Crystal	Space group	System	Theory	Result
WTiSn2S8	C2/m	-	PBEsol	density of states within about 0.4 eV of the Fermi level 0.426 states/eV per atom; shear modulus (Hill average) 23.57 GPa; Young's modulus (Hill average) 58.07 GPa; Poisson's ratio (Hill average) 0.232; longitudinal speed of sound in a polycrystal 3.823 km/s; transverse speed of sound in a polycrystal 2.259 km/s
Hf2ZrTi3N6	C2/m	+1.6% uniaxial strain along [100]	r2SCAN+SOC	density of states within about 0.4 eV of the Fermi level 0.389 states/eV per atom; energy relative to the unstrained cell 3.265 meV/atom; uniaxial stress, positive in tension 6.168 GPa